Simulation summary

Calculations on the etch step (*O)3Si(OH) + HF(g) + HF(g) → (*O)2SiF(OH) + *OH + HF(g) (HF breaking the Si-O back bond, with a second HF as the proton's relay) on amorphous SiO2 with 4.1 OH per nm² (at a site where one Si atom starts bonded to O at 1.59, O at 1.61, O at 1.64, O at 1.65 Å, 1.45 nm² cell) with rev-vdW-DF2//r2SCAN+rVV10 (remark: not checked against measurements; one patch of a glass that a learned potential made; one site of one small amorphous model; the surface is metastable, as it has a lower form) yield an E_coads of both molecules before reaction (negative if bound) of -1.25 eV, an energy of reaction between the separated reactants and the separated products of -0.08 eV, a ΔE (separated reactants → separated products, best site) of -1.34 eV and an energy of the adsorbed product state with respect to the separated reactants of -0.38 eV.